First-principles data

ScAsSe(0 0 1) slab (Pnma), Sc-terminated, with Se beneath by r2SCAN → E$_{surf}$ 0.66 J m-2
La2ZnGa10 (I4/mmm), (101) surface, ending in Ga over Ga, Ga, Ga and La by r2SCAN → E$_{surf}$ 0.76 J m-2
triclinic C10H8CdClN3O2 (P-1, no. 2), (010) face, top layer Cl, then 2 H by r²SCAN+rVV10 → E$_{surf}$ 0.23 J m-2
CuAuAl4 (P4/mmm), (001) surface, ending in half a plane of Au over 2 Al by r2SCAN → E$_{surf}$ 1.51 J m-2
Zn$_2$Sn$_2$SbAs$_3$(1 0 0) slab (C2), terminated by a half layer of As, with ZnSn beneath by r²SCAN+rVV10 → E$_{surf}$ 0.86 J m-2
gamma-MnS (P63mc), (11-20) surface, ending in MnS over MnS by r2SCAN → E$_{surf}$ 0.61 J m-2
D019 WCo$_3$(10-11) slab (P6$_3$/mmc), WCo-terminated, with 2 Co beneath by r2SCAN → E$_{surf}$ 3.24 J m-2
NaFe(SO4)F·2H2O (P21/m), (101) surface, ending in 2 H over 2 H, 2 O, O and NaS by r²SCAN+U → E$_{surf}$ 0.24 J m-2
CaZrO$_3$(10-14) slab (R-3), O-terminated, with 2 O beneath by r2SCAN → E$_{surf}$ 1.08 J m-2
Zr2Cu (I4/mmm), (110) surface, ending in Zr2Cu over Zr2Cu by r2SCAN → E$_{surf}$ 1.86 J m-2
Y$_{12}$Ni$_6$Sn(1 0 0) slab (Im-3), terminated by 4 Y, with Ni beneath by r2SCAN → E$_{surf}$ 1.23 J m-2
NaHSeO$_4$(0 0 1) slab (P2$_1$/c), Na-terminated, with O beneath by r2SCAN → E$_{surf}$ 0.31 J m-2
RhTaO$_4$(1 0 0) slab (I4$_1$md), O-terminated, with RhTaO$_2$ beneath by r2SCAN → E$_{surf}$ 1.31 J m-2
WPt2 (Immm), (110) surface, ending in WPt2 over WPt2 by r2SCAN → E$_{surf}$ 2.21 J m-2
BaMg$_2$P$_2$(10-10) slab (P-3m1), terminated by a half layer of Ba, with MgP beneath by r²SCAN+rVV10 → E$_{surf}$ 0.96 J m-2
Ho$_2$Ni$_2$Pb(1 1 0) slab (Cmmm), Ho-terminated, with Ni beneath by r2SCAN → E$_{surf}$ 1.34 J m-2